Relaxed structures from a DFT study of the reaction O-H* + SnBr4 → O-SnBr3* + HBr (first ligand exchange) on hydroxylated rutile SnO2(110), with 4.7 terminal OH and 4.7 bridging OH per nm²

They can include metastable forms and reference structures, such as a clean host or a free molecule. Learned potentials proposed many of the starting structures, and made any amorphous part.

A slab (Br3H23O108Sn49), relaxed in r2SCAN+rVV10 with the first 90 atoms held:
183
Lattice="11.7086 0 0 4.0184 10.9974 0 0 0 32.5" pbc="T T F"
H 0.828 0.143 6.004
H 3.453 1.976 6.006
H 6.062 3.806 6
H 8.692 5.643 6.003
H 11.317 7.475 6.007
H 13.927 9.304 6.001
O 2.922 1.295 6.444
O 5.537 3.125 6.444
O 8.164 4.962 6.444
O 10.786 6.794 6.445
O 13.402 8.622 6.445
O 4.319 10.459 6.444
H 6.565 1.755 6.693
H 9.187 3.588 6.692
H 11.807 5.422 6.694
H 2.718 7.256 6.695
H 5.341 9.089 6.694
H 7.963 10.921 6.693
O 7.095 1.01 7.107
O 9.716 2.843 7.107
O 12.337 4.676 7.109
O 3.249 6.51 7.108
O 5.871 8.343 7.108
O 8.492 10.176 7.108
O 9.669 0.12 8.24
O 12.29 1.953 8.241
O 3.202 3.786 8.242
O 5.824 5.619 8.24
O 8.445 7.452 8.241
O 11.066 9.284 8.242
Sn 2.659 1.777 8.392
Sn 5.279 3.61 8.392
Sn 7.901 5.443 8.391
Sn 10.522 7.275 8.392
Sn 13.143 9.109 8.392
Sn 4.056 10.942 8.392
Sn 8.5 1.793 8.464
Sn 11.122 3.626 8.466
Sn 2.034 5.459 8.466
Sn 4.655 7.292 8.465
Sn 7.277 9.125 8.466
Sn 9.898 10.958 8.466
O 4.719 1.633 8.638
O 7.339 3.466 8.635
O 9.961 5.299 8.638
O 12.582 7.132 8.639
O 3.494 8.965 8.635
O 6.116 10.798 8.637
O 7.262 0.776 9.745
O 9.883 2.609 9.745
O 12.504 4.442 9.746
O 3.417 6.274 9.745
O 6.038 8.107 9.745
O 8.659 9.94 9.746
O 11.658 0.071 10.449
O 2.571 1.904 10.45
O 5.192 3.738 10.449
O 7.813 5.571 10.449
O 10.434 7.403 10.45
O 13.055 9.236 10.45
Sn 1.314 0.911 11.747
O 5.114 1.058 11.712
Sn 3.936 2.744 11.747
O 7.735 2.891 11.712
Sn 6.556 4.577 11.747
O 10.356 4.724 11.713
Sn 9.178 6.41 11.747
O 12.977 6.557 11.713
Sn 11.799 8.243 11.747
O 3.89 8.39 11.713
Sn 14.42 10.076 11.748
O 6.511 10.223 11.714
Sn 7.173 0.905 11.802
Sn 9.794 2.737 11.802
Sn 12.415 4.57 11.802
Sn 3.328 6.403 11.802
Sn 5.949 8.236 11.802
Sn 8.57 10.069 11.803
O 9.226 0.759 11.857
O 11.847 2.592 11.857
O 2.76 4.425 11.858
O 5.381 6.258 11.858
O 8.002 8.091 11.858
O 10.623 9.924 11.857
O 2.657 1.782 13.054
O 5.278 3.615 13.054
O 7.899 5.448 13.054
O 10.52 7.281 13.055
O 13.141 9.114 13.055
O 4.054 10.947 13.054
O 7.127 0.979 13.848
O 9.744 2.808 13.849
O 12.364 4.642 13.847
O 3.277 6.474 13.847
O 5.896 8.306 13.848
O 8.52 10.142 13.845
O 12.267 1.999 15.047
O 3.174 3.827 15.043
O 8.419 7.5 15.041
O 11.036 9.328 15.04
Sn 5.847 0.013 15.145
Sn 11.696 0.021 15.099
O 9.641 0.165 15.051
Sn 2.609 1.852 15.104
Sn 5.226 3.684 15.104
Sn 7.85 5.521 15.098
O 5.796 5.664 15.052
Sn 10.471 7.35 15.103
Sn 7.242 9.178 15.146
Sn 13.09 9.184 15.099
O 4.667 1.696 15.191
Sn 8.466 1.848 15.163
O 7.286 3.534 15.192
Sn 11.088 3.679 15.155
O 9.909 5.366 15.19
Sn 13.707 5.51 15.155
O 12.528 7.197 15.19
Sn 4.619 7.345 15.157
O 3.44 9.031 15.19
O 6.066 10.863 15.187
O 3.366 6.343 16.448
O 8.604 10.025 16.449
O 7.199 0.846 16.455
O 9.833 2.689 16.451
O 12.455 4.513 16.453
O 5.993 8.189 16.45
O 11.626 0.14 17.149
O 2.536 1.962 17.169
O 5.134 3.789 17.16
O 7.764 5.664 17.152
O 10.373 7.489 17.162
O 12.985 9.315 17.153
O 7.68 2.951 18.228
O 3.834 8.446 18.233
O 5.069 1.11 18.343
O 10.31 4.793 18.268
O 12.924 6.619 18.25
O 6.474 10.287 18.295
Sn 1.278 0.969 18.446
Sn 6.528 4.626 18.416
Sn 9.146 6.46 18.447
Sn 11.764 8.288 18.443
Sn 14.388 10.12 18.417
Sn 7.14 0.971 18.511
Sn 3.896 2.785 18.466
Sn 9.74 2.816 18.512
Sn 12.367 4.641 18.515
Sn 3.276 6.473 18.506
Sn 5.894 8.303 18.503
Sn 8.51 10.152 18.496
O 9.213 0.799 18.625
O 5.356 6.299 18.643
O 11.812 2.638 18.652
O 2.737 4.466 18.657
O 7.983 8.15 18.696
O 10.577 9.962 18.698
O 2.691 1.708 19.797
O 5.312 3.605 19.783
O 7.928 5.403 19.784
O 10.551 7.24 19.807
O 13.172 9.077 19.785
O 4.083 10.878 19.772
H 8.461 4.647 20.195
H 11.077 6.495 20.227
H 13.705 8.333 20.202
H 4.599 10.107 20.175
H 5.831 2.899 20.253
O 7.006 1.507 20.448
O 9.429 3.294 20.446
O 3.016 6.97 20.447
O 5.592 8.799 20.433
O 12.152 5.162 20.454
O 8.251 10.506 20.57
H 8.855 2.622 20.847
H 2.478 6.295 20.888
H 5.079 8.127 20.903
H 6.622 0.831 21.02
H 11.8 4.433 20.985
H 8.147 9.669 21.053
Sn 2.981 0.894 21.676
Br 0.787 1.935 22.332
Br 4.7 2.329 22.714
Br 6.843 9.975 23.298

A slab (Br3H23O108Sn49), relaxed in r2SCAN+rVV10 with the first 90 atoms held:
183
Lattice="11.7086 0 0 4.0184 10.9974 0 0 0 32.5" pbc="T T F"
H 0.828 0.143 6.004
H 3.453 1.976 6.006
H 6.062 3.806 6
H 8.692 5.643 6.003
H 11.317 7.475 6.007
H 13.927 9.304 6.001
O 2.922 1.295 6.444
O 5.537 3.125 6.444
O 8.164 4.962 6.444
O 10.786 6.794 6.445
O 13.402 8.622 6.445
O 4.319 10.459 6.444
H 6.565 1.755 6.693
H 9.187 3.588 6.692
H 11.807 5.422 6.694
H 2.718 7.256 6.695
H 5.341 9.089 6.694
H 7.963 10.921 6.693
O 7.095 1.01 7.107
O 9.716 2.843 7.107
O 12.337 4.676 7.109
O 3.249 6.51 7.108
O 5.871 8.343 7.108
O 8.492 10.176 7.108
O 9.669 0.12 8.24
O 12.29 1.953 8.241
O 3.202 3.786 8.242
O 5.824 5.619 8.24
O 8.445 7.452 8.241
O 11.066 9.284 8.242
Sn 2.659 1.777 8.392
Sn 5.279 3.61 8.392
Sn 7.901 5.443 8.391
Sn 10.522 7.275 8.392
Sn 13.143 9.109 8.392
Sn 4.056 10.942 8.392
Sn 8.5 1.793 8.464
Sn 11.122 3.626 8.466
Sn 2.034 5.459 8.466
Sn 4.655 7.292 8.465
Sn 7.277 9.125 8.466
Sn 9.898 10.958 8.466
O 4.719 1.633 8.638
O 7.339 3.466 8.635
O 9.961 5.299 8.638
O 12.582 7.132 8.639
O 3.494 8.965 8.635
O 6.116 10.798 8.637
O 7.262 0.776 9.745
O 9.883 2.609 9.745
O 12.504 4.442 9.746
O 3.417 6.274 9.745
O 6.038 8.107 9.745
O 8.659 9.94 9.746
O 11.658 0.071 10.449
O 2.571 1.904 10.45
O 5.192 3.738 10.449
O 7.813 5.571 10.449
O 10.434 7.403 10.45
O 13.055 9.236 10.45
Sn 1.314 0.911 11.747
O 5.114 1.058 11.712
Sn 3.936 2.744 11.747
O 7.735 2.891 11.712
Sn 6.556 4.577 11.747
O 10.356 4.724 11.713
Sn 9.178 6.41 11.747
O 12.977 6.557 11.713
Sn 11.799 8.243 11.747
O 3.89 8.39 11.713
Sn 14.42 10.076 11.748
O 6.511 10.223 11.714
Sn 7.173 0.905 11.802
Sn 9.794 2.737 11.802
Sn 12.415 4.57 11.802
Sn 3.328 6.403 11.802
Sn 5.949 8.236 11.802
Sn 8.57 10.069 11.803
O 9.226 0.759 11.857
O 11.847 2.592 11.857
O 2.76 4.425 11.858
O 5.381 6.258 11.858
O 8.002 8.091 11.858
O 10.623 9.924 11.857
O 2.657 1.782 13.054
O 5.278 3.615 13.054
O 7.899 5.448 13.054
O 10.52 7.281 13.055
O 13.141 9.114 13.055
O 4.054 10.947 13.054
O 7.125 0.976 13.848
O 9.748 2.805 13.848
O 5.897 8.303 13.846
O 8.52 10.141 13.845
O 12.37 4.639 13.851
O 3.279 6.469 13.851
O 8.419 7.497 15.047
O 11.039 9.331 15.039
Sn 5.848 0.012 15.145
Sn 11.694 0.019 15.098
O 9.638 0.163 15.051
Sn 2.61 1.851 15.105
O 12.267 1.997 15.058
Sn 5.229 3.684 15.102
O 3.178 3.827 15.055
Sn 7.849 5.516 15.096
O 5.794 5.663 15.053
Sn 10.474 7.35 15.098
Sn 7.243 9.175 15.144
Sn 13.092 9.181 15.1
O 4.668 1.696 15.193
Sn 8.463 1.844 15.157
O 7.285 3.528 15.18
Sn 11.089 3.681 15.16
O 9.909 5.365 15.184
Sn 13.711 5.511 15.167
O 12.532 7.197 15.186
Sn 4.617 7.345 15.16
O 3.441 9.032 15.181
O 6.066 10.863 15.193
O 9.825 2.678 16.443
O 5.984 8.202 16.446
O 8.607 10.029 16.445
O 7.187 0.856 16.464
O 12.455 4.518 16.459
O 3.363 6.36 16.464
O 7.761 5.626 17.144
O 10.398 7.485 17.15
O 11.615 0.128 17.152
O 2.545 1.96 17.173
O 5.154 3.782 17.163
O 13.001 9.302 17.155
O 10.301 4.777 18.212
O 3.87 8.472 18.245
O 7.674 2.946 18.262
O 12.94 6.613 18.292
O 6.497 10.313 18.331
Sn 1.267 0.963 18.426
O 5.042 1.092 18.403
Sn 6.527 4.628 18.437
Sn 9.158 6.44 18.411
Sn 11.779 8.277 18.448
Sn 14.382 10.116 18.434
Sn 7.126 0.972 18.527
Sn 3.904 2.804 18.454
Sn 9.736 2.811 18.497
Sn 12.369 4.635 18.529
Sn 3.282 6.486 18.538
Sn 5.91 8.305 18.5
Sn 8.526 10.108 18.489
O 9.2 0.796 18.642
O 11.802 2.625 18.619
O 2.742 4.479 18.641
O 7.975 8.102 18.571
O 5.36 6.299 18.654
O 10.6 9.96 18.698
O 2.587 1.863 19.765
O 5.308 3.587 19.806
O 7.932 5.418 19.782
O 10.545 7.234 19.779
O 13.179 9.068 19.793
O 4.072 10.916 19.791
H 5.84 2.86 20.237
H 8.461 4.681 20.212
H 11.062 6.473 20.207
H 13.718 8.311 20.212
H 4.58 10.17 20.208
O 9.493 3.306 20.442
O 11.971 5.079 20.445
O 5.637 8.728 20.441
O 6.961 1.51 20.475
O 2.945 6.987 20.453
O 8.374 10.029 20.566
H 2.768 1.505 20.658
H 11.376 4.408 20.816
H 8.959 2.634 20.89
H 3.756 7.234 20.923
H 9.168 9.564 20.877
H 6.59 0.822 21.039
Sn 6.815 9.124 21.953
Br 2.554 0.515 22.723
Br 8.797 7.824 22.729
Br 5.143 8.127 23.549

A slab (Br3H23O108Sn49), relaxed in r2SCAN+rVV10 with the first 90 atoms held:
183
Lattice="11.7086 0 0 4.0184 10.9974 0 0 0 32.5" pbc="T T F"
H 0.828 0.143 6.003
H 3.453 1.976 6.006
H 6.062 3.806 6
H 8.692 5.643 6.003
H 11.317 7.475 6.007
H 13.927 9.304 6.001
O 2.922 1.295 6.444
O 5.537 3.125 6.444
O 8.164 4.962 6.444
O 10.786 6.794 6.445
O 13.402 8.622 6.445
O 4.319 10.459 6.444
H 6.565 1.755 6.693
H 9.187 3.588 6.692
H 11.807 5.422 6.694
H 2.718 7.256 6.695
H 5.341 9.089 6.694
H 7.963 10.921 6.693
O 7.095 1.01 7.107
O 9.716 2.843 7.107
O 12.337 4.676 7.109
O 3.249 6.51 7.108
O 5.871 8.343 7.108
O 8.492 10.176 7.108
O 9.669 0.12 8.24
O 12.29 1.953 8.241
O 3.202 3.786 8.242
O 5.824 5.618 8.24
O 8.445 7.452 8.241
O 11.066 9.284 8.242
Sn 2.659 1.777 8.392
Sn 5.279 3.61 8.392
Sn 7.901 5.443 8.391
Sn 10.522 7.275 8.392
Sn 13.143 9.109 8.392
Sn 4.056 10.942 8.392
Sn 8.5 1.793 8.464
Sn 11.122 3.626 8.466
Sn 2.034 5.459 8.466
Sn 4.655 7.292 8.465
Sn 7.277 9.125 8.466
Sn 9.898 10.958 8.466
O 4.719 1.633 8.638
O 7.339 3.466 8.635
O 9.961 5.299 8.638
O 12.582 7.132 8.638
O 3.494 8.965 8.635
O 6.116 10.798 8.637
O 7.262 0.776 9.745
O 9.883 2.609 9.745
O 12.504 4.442 9.746
O 3.417 6.274 9.746
O 6.038 8.107 9.745
O 8.659 9.94 9.746
O 11.658 0.071 10.449
O 5.192 3.738 10.449
O 7.813 5.57 10.449
O 2.571 1.904 10.45
O 10.434 7.403 10.45
O 13.056 9.236 10.45
Sn 1.314 0.911 11.747
O 5.114 1.058 11.712
Sn 3.936 2.744 11.747
O 7.735 2.891 11.712
Sn 6.556 4.577 11.747
O 10.356 4.724 11.713
Sn 9.178 6.41 11.747
O 12.977 6.557 11.713
Sn 11.799 8.243 11.747
O 3.89 8.39 11.713
Sn 14.42 10.076 11.748
O 6.511 10.223 11.714
Sn 7.173 0.904 11.802
Sn 9.794 2.737 11.802
Sn 12.415 4.57 11.802
Sn 3.328 6.403 11.802
Sn 5.949 8.236 11.802
Sn 8.57 10.069 11.802
O 9.226 0.759 11.857
O 11.847 2.592 11.857
O 2.76 4.425 11.858
O 5.381 6.258 11.858
O 8.002 8.091 11.858
O 10.623 9.924 11.857
O 2.657 1.782 13.054
O 5.278 3.615 13.054
O 7.899 5.448 13.054
O 10.52 7.28 13.054
O 13.141 9.114 13.054
O 4.054 10.947 13.054
O 7.125 0.971 13.849
O 9.748 2.805 13.849
O 12.364 4.639 13.849
O 3.277 6.474 13.844
O 5.901 8.308 13.846
O 8.524 10.138 13.848
O 12.265 2 15.049
O 3.174 3.829 15.042
O 5.798 5.664 15.044
O 8.419 7.495 15.05
Sn 11.697 0.02 15.098
O 9.643 0.162 15.056
Sn 2.609 1.85 15.099
Sn 5.229 3.684 15.098
Sn 7.852 5.517 15.1
Sn 13.708 5.508 15.147
Sn 4.622 7.344 15.146
Sn 10.472 7.348 15.102
Sn 13.092 9.182 15.104
O 11.039 9.326 15.053
Sn 5.844 0.011 15.161
O 4.667 1.697 15.185
Sn 8.467 1.846 15.156
O 7.288 3.531 15.186
Sn 11.089 3.68 15.162
O 9.911 5.364 15.184
O 12.532 7.196 15.194
O 3.442 9.029 15.189
Sn 7.244 9.178 15.155
O 6.064 10.862 15.184
O 3.36 6.35 16.44
O 5.978 8.189 16.448
O 7.212 0.848 16.451
O 9.832 2.691 16.453
O 12.45 4.539 16.464
O 8.6 10.013 16.456
O 5.141 3.806 17.147
O 11.622 0.138 17.154
O 2.522 1.973 17.155
O 7.776 5.635 17.154
O 10.398 7.454 17.163
O 13.007 9.292 17.168
O 5.064 1.111 18.253
O 7.688 2.945 18.257
O 10.315 4.789 18.278
O 3.816 8.439 18.272
O 6.453 10.276 18.283
Sn 1.286 0.962 18.441
Sn 3.91 2.783 18.431
Sn 6.533 4.611 18.427
Sn 9.144 6.454 18.446
O 12.964 6.635 18.361
Sn 11.759 8.287 18.446
Sn 14.39 10.132 18.425
Sn 7.126 0.965 18.51
Sn 9.746 2.813 18.514
Sn 12.373 4.641 18.528
Sn 3.302 6.46 18.487
Sn 5.893 8.298 18.503
Sn 8.513 10.137 18.524
O 9.209 0.81 18.63
O 2.742 4.464 18.65
O 5.37 6.287 18.611
O 10.584 9.955 18.637
O 11.826 2.633 18.658
O 7.971 8.127 18.667
O 2.689 1.745 19.793
O 5.314 3.562 19.773
O 7.922 5.409 19.793
O 10.553 7.24 19.805
O 13.089 9.207 19.774
O 4.076 10.912 19.791
H 3.217 1.006 20.224
H 5.842 2.826 20.205
H 8.446 4.671 20.226
H 11.082 6.499 20.227
H 4.596 10.169 20.208
O 5.543 8.687 20.431
O 6.867 1.444 20.452
O 9.485 3.295 20.458
O 12.132 5.12 20.475
O 3.298 6.766 20.523
O 8.291 10.656 20.464
H 13.427 8.816 20.602
H 6.318 0.775 20.888
H 8.975 2.611 20.915
H 11.622 4.437 20.935
H 2.731 6.123 20.978
H 7.849 9.981 21
Sn 4.805 7.685 21.945
Br 5.215 5.351 22.664
Br 14.447 8.831 22.812
Br 6.484 8.802 23.472

A slab (Br3H23O108Sn49), relaxed in r2SCAN+rVV10 with the first 90 atoms held:
183
Lattice="11.7086 0 0 4.0184 10.9974 0 0 0 32.5" pbc="T T F"
H 0.828 0.143 6.004
H 3.453 1.976 6.006
H 6.062 3.806 6
H 8.692 5.643 6.003
H 11.317 7.475 6.007
H 13.927 9.304 6.001
O 2.922 1.295 6.444
O 5.537 3.125 6.444
O 8.164 4.962 6.444
O 10.786 6.794 6.445
O 13.402 8.622 6.445
O 4.319 10.459 6.444
H 6.565 1.755 6.693
H 9.187 3.588 6.692
H 11.807 5.422 6.694
H 2.718 7.256 6.695
H 5.341 9.089 6.694
H 7.963 10.921 6.693
O 7.095 1.01 7.107
O 9.716 2.843 7.107
O 12.337 4.676 7.109
O 3.249 6.51 7.108
O 5.871 8.343 7.108
O 8.492 10.176 7.108
O 9.669 0.12 8.24
O 12.29 1.953 8.241
O 3.202 3.786 8.242
O 5.824 5.619 8.24
O 8.445 7.452 8.241
O 11.066 9.284 8.242
Sn 2.659 1.777 8.392
Sn 5.279 3.61 8.392
Sn 7.901 5.443 8.391
Sn 10.522 7.275 8.392
Sn 13.143 9.109 8.392
Sn 4.056 10.942 8.392
Sn 8.5 1.793 8.464
Sn 11.122 3.626 8.466
Sn 2.034 5.459 8.466
Sn 4.655 7.292 8.465
Sn 7.277 9.125 8.466
Sn 9.898 10.958 8.466
O 4.719 1.633 8.638
O 7.339 3.466 8.635
O 9.961 5.299 8.638
O 12.582 7.132 8.639
O 3.494 8.965 8.635
O 6.116 10.798 8.637
O 7.262 0.776 9.745
O 9.883 2.609 9.745
O 12.504 4.442 9.746
O 3.417 6.274 9.745
O 6.038 8.107 9.745
O 8.659 9.94 9.746
O 11.658 0.071 10.449
O 2.571 1.904 10.45
O 5.192 3.738 10.449
O 7.813 5.571 10.449
O 10.434 7.403 10.45
O 13.055 9.236 10.45
Sn 1.314 0.911 11.747
O 5.114 1.058 11.712
Sn 3.936 2.744 11.747
O 7.735 2.891 11.712
Sn 6.556 4.577 11.747
O 10.356 4.724 11.713
Sn 9.178 6.41 11.747
O 12.977 6.557 11.713
Sn 11.799 8.243 11.747
O 3.89 8.39 11.713
Sn 14.42 10.076 11.748
O 6.511 10.223 11.714
Sn 7.173 0.905 11.802
Sn 9.794 2.737 11.802
Sn 12.415 4.57 11.802
Sn 3.328 6.403 11.802
Sn 5.949 8.236 11.802
Sn 8.57 10.069 11.803
O 9.226 0.759 11.857
O 11.847 2.592 11.857
O 2.76 4.425 11.858
O 5.381 6.258 11.858
O 8.002 8.091 11.858
O 10.623 9.924 11.857
O 2.657 1.782 13.054
O 5.278 3.615 13.054
O 7.899 5.448 13.054
O 10.52 7.281 13.055
O 13.141 9.114 13.055
O 4.054 10.947 13.054
O 7.126 0.974 13.848
O 9.745 2.805 13.849
O 12.369 4.639 13.849
O 3.276 6.472 13.849
O 5.898 8.307 13.844
O 8.522 10.141 13.846
O 3.177 3.833 15.049
O 5.795 5.662 15.042
O 8.418 7.497 15.044
O 11.04 9.329 15.05
Sn 11.694 0.018 15.104
O 9.642 0.162 15.053
Sn 2.609 1.853 15.098
O 12.264 1.995 15.056
Sn 5.23 3.683 15.1
Sn 7.85 5.517 15.098
Sn 4.62 7.341 15.148
Sn 10.472 7.35 15.1
Sn 7.242 9.178 15.146
Sn 13.093 9.182 15.102
Sn 5.847 0.014 15.155
O 4.666 1.698 15.185
Sn 8.465 1.844 15.161
O 7.287 3.53 15.185
Sn 11.088 3.679 15.156
O 9.909 5.364 15.186
Sn 13.709 5.513 15.162
O 12.531 7.197 15.184
O 3.444 9.029 15.194
O 6.063 10.862 15.189
O 5.981 8.183 16.44
O 8.599 10.021 16.448
O 7.203 0.849 16.456
O 9.833 2.681 16.451
O 12.453 4.523 16.453
O 3.363 6.372 16.464
O 7.761 5.64 17.148
O 11.609 0.128 17.169
O 2.533 1.972 17.153
O 5.142 3.808 17.155
O 10.395 7.47 17.155
O 13.019 9.288 17.163
O 5.056 1.112 18.281
O 7.684 2.945 18.253
O 10.309 4.779 18.257
O 12.935 6.622 18.275
O 6.436 10.273 18.27
Sn 1.284 0.968 18.425
Sn 3.907 2.795 18.441
Sn 6.53 4.617 18.432
Sn 9.153 6.444 18.427
Sn 11.765 8.288 18.446
O 3.876 8.468 18.361
Sn 14.38 10.121 18.447
Sn 7.116 0.973 18.524
Sn 9.747 2.799 18.51
Sn 12.366 4.646 18.514
Sn 3.285 6.474 18.528
Sn 5.922 8.295 18.488
Sn 8.514 10.132 18.501
O 9.187 0.791 18.639
O 11.829 2.643 18.632
O 7.989 8.121 18.615
O 2.738 4.466 18.657
O 5.363 6.299 18.654
O 10.593 9.961 18.666
O 11.693 0.041 19.778
O 2.678 1.748 19.79
O 5.31 3.578 19.793
O 7.935 5.395 19.773
O 10.541 7.244 19.794
O 13.174 9.072 19.805
H 3.196 1.005 20.209
H 5.838 2.839 20.224
H 8.463 4.659 20.205
H 11.066 6.506 20.226
H 13.702 8.329 20.226
O 8.163 10.522 20.427
O 6.894 1.493 20.464
O 9.486 3.28 20.452
O 12.108 5.131 20.457
O 3.034 6.948 20.473
O 5.907 8.617 20.525
H 4.357 10.623 20.587
H 8.937 2.61 20.887
H 11.601 4.447 20.918
H 2.519 6.266 20.928
H 6.459 0.815 21.003
H 5.367 7.953 20.981
Sn 7.444 9.506 21.941
Br 7.762 7.158 22.669
Br 5.43 10.719 22.824
Br 9.205 10.537 23.435
